Computed values

crystal, symmetry, case, theory, remark, substitution energy E_sub [eV]
Sc2Se3, R-3m, "Br substituting for Se (6-fold site), 1 in 21", PET-MAD-S 1.6+D3(BJ) (machine-learned potential), -, 0.37
RuN2, Pnnm, "Ni substituting for Ru, 1 in 8", optPBE-vdW, -, 0.08
Y2HfPt3Si4, P-4m2, "Au substituting for Pt (8-fold site), 1 in 9", SevenNet-0 (machine-learned potential), -, 1.01
Ba2GeBi2, "C2/m, #12", "Ca_Ba defect (10-fold site), 1 out of 12", HSE06, -, 0.81
Ta2SrBa3O9, "P-3m1, #164", "S_O defect (6-fold site), 1 out of 27", r2SCAN+D3(BJ)-ATM, -, 2.67
AlCoSi, "F-43m, #216", "Cu_Co defect, 1 out of 8", PBEsol, -, 0.54
NbWS4, R3m, "As substituting for S (site 3 of 8), 1 in 24", r2SCAN-L, doubtful: it includes the strain energy of another functional's geometry, 2.26
CaB2N3H13, "P2_1/c, #14", "C_N defect (site 3 of 3), 1 out of 12", rMS-RPBEl, doubtful: it includes the strain energy of another functional's geometry, 2.36
NbLaNaKO5, "P4/nmm, #129", "Ru_Nb defect, 1 out of 4", PET-OMat-S (machine-learned potential), -, 6.74
Nb2CN, Cmc21, "As substituting for N, 1 in 8", LDA, doubtful: it includes the strain energy of another functional's geometry, 4.54
Zn2ScLa, "P4/mmm, #123", "Y_La defect, 1 out of 8", SevenNet-l3i5 (machine-learned potential), -, -0.05
rutile GeO2, P42/mnm, "Ir substituting for Ge, 1 in 16", HSE06, -, 3.09
Pb5Ba3, "Cmcm, #63", "As_Pb defect (11-fold site), 1 out of 20", r2SCAN, -, -0.37
Hf2CSn, R-3m, "Zr substituting for Hf, 1 in 14", r2SCAN+D3(BJ)-ATM, doubtful: it includes the strain energy of another functional's geometry, -0.13
Al2In5As7, "I-4m2, #119", "Pb_In defect (site 1 of 3), 1 out of 10", HSE06, doubtful: it includes the strain energy of another functional's geometry, 1.52
Al6C3N2, "R-3m, #166", "Br_N defect, 1 out of 8", LDA, doubtful: it includes the strain energy of another functional's geometry, 5.26